Cu [Fm-3m, no. 225], +0.8% equibiaxial strain in (001)
functional: GFN1-xTB (tight binding)
strain energy: 0.249 meV/atom
average in-plane stress (tensile positive): 0.351 GPa